First-principles data

| compound | space group | case | method | remark | surface energy [J/m²] |
|---|---|---|---|---|---|
| IrPTe | Pmn21 | (010) surface, 9.8 Å film | LDA | doubtful: it includes the strain energy of another functional's geometry | 1.7 |
| Nb5V | C2/m | (010) surface, 6.8 Å film | optB88-vdW | doubtful: it includes the strain energy of another functional's geometry | 2.1 |
| Au2Al | Cmc21 | (010) surface, 17.7 Å film | r2SCAN+D3(BJ) | - | 1.6 |
| Y5ZrN6 (yttrium zirconium nitride) | C2/m, No. 12 | (010) facet, 10.2 Å film | PBEsol | - | 2.2 |
| arsenopyrite-type FeAsTe | - | (010) facet, 9.1 Å film | SevenNet-l3i5 (machine-learned potential) | - | 0.8 |
| NbPd | P4/mmm | (101) surface, 13.8 Å film | r2SCAN | - | 2.1 |
| Pd-Al compound Pd8Al | I4/mmm, No. 139 | (001) facet, 3.9 Å film | HSE06 | doubtful: it includes the strain energy of another functional's geometry | 1.5 |
| Ga3InP3As | R3m, No. 160 | (11-20) facet, 5.9 Å film | r2SCAN+D4 | - | 0.9 |
| U2N2Te | I4/mmm, No. 139 | (101) facet, 3.7 Å film | PBEsol+SOC | - | 1.2 |
| Mg-Y-Au-Zn compound Mg2Y3Au3Zn | Amm2, No. 38 | (010) facet, 6.5 Å film | optB88-vdW | doubtful: it includes the strain energy of another functional's geometry | 1.5 |
| MgLaIrGe2 | I-4m2 | (100) surface, 8.3 Å film | BEEF-vdW | doubtful: it includes the strain energy of another functional's geometry | 1.2 |
| Ag-Cu compound AgCu4 | I4/mmm, No. 139 | (110) facet, 5.6 Å film | PBEsol | - | 1.6 |
| η-Sn4Au | Ccce, No. 68 | (010) facet, 11.7 Å film | CHGNet 0.3.0 (machine-learned potential) | - | 0.2 |
| Ca2SnTe3 (calcium tin telluride) | P-3m1, No. 164 | (11-20) facet, 13.4 Å film | PBEsol | - | 0.5 |
| InAl2As3 | Pmn21 | (100) surface, 4.1 Å film | PET-OMAD-S (machine-learned potential) | - | 0.6 |
| Rh-In-Sn compound Rh4InSn6 | I-42m, No. 121 | (100) facet, 10.3 Å film | PET-MAD-S 1.6 (machine-learned potential) | - | 1.4 |
| SrLa4Se5 (strontium lanthanum selenide) | I4/mmm, No. 139 | (110) facet, 12.1 Å film | HSEsol | doubtful: it includes the strain energy of another functional's geometry | 0.6 |
| TiAu4 | I4/m | (101) surface, 13.5 Å film | SOGGA | doubtful: it includes the strain energy of another functional's geometry | 1.9 |
| Y-Pt-Bi compound Y2Pt2Bi | P4/mbm, No. 127 | (100) facet, 11.8 Å film | BEEF-vdW | doubtful: it includes the strain energy of another functional's geometry | 1.1 |
| NbCoGe (niobium cobalt germanide) | F-43m, No. 216 | (110) facet, 18.0 Å film | PBEsol | - | 2.7 |
| HgLi2SiSe4 | I-42m, No. 121 | (100) facet, 8.6 Å film | LDA | doubtful: it includes the strain energy of another functional's geometry | 0.7 |
| Ba3Ga2Ge2 (barium gallium germanide) | Immm, No. 71 | (010) facet, 5.0 Å film | PET-OMat-S (machine-learned potential) | - | 0.4 |
| Sc-Pd-Cu compound ScPd2Cu | I4/mmm, No. 139 | (100) facet, 6.0 Å film | PBEsol | - | 1.8 |
| CsK4H5 (cesium potassium hydride) | C2/m, No. 12 | (010) facet, 8.1 Å film | WC | doubtful: it includes the strain energy of another functional's geometry | 0.3 |
| Rh-Sn compound RhSn4 | I41/acd, No. 142 | (110) facet, 4.4 Å film | HSE03 | doubtful: it includes the strain energy of another functional's geometry | 0.7 |
| Ca-Mg-Y compound Ca2Mg3Y | P4/mmm, No. 123 | (110) facet, 10.8 Å film | PET-OMat-S (machine-learned potential) | - | 0.6 |
| PbSn2Te3 | Immm | (100) surface, 9.0 Å film | N12 | doubtful: it includes the strain energy of another functional's geometry | 0.1 |
| Sr3GeO | Pnma, No. 62 | (100) facet, 7.1 Å film | r2SCAN+D3(BJ)-ATM | - | 0.7 |
| Hg2Cd2STe3 | R3m, No. 160 | (11-20) facet, 6.7 Å film | r2SCAN | - | 0.2 |
| Ca-Ir-Ga compound CaIrGa3 | I4mm, No. 107 | (100) facet, 8.4 Å film | optB88-vdW | doubtful: it includes the strain energy of another functional's geometry | 0.9 |
| Rb2CaSn2Se4 (rubidium calcium tin selenide) | C2/m, No. 12 | (100) facet, 7.7 Å film | HSE06 | - | 0.1 |
| CaRuO3 | Pnma | (001) surface, 5.3 Å film | HSEsol | doubtful: it includes the strain energy of another functional's geometry | 1.4 |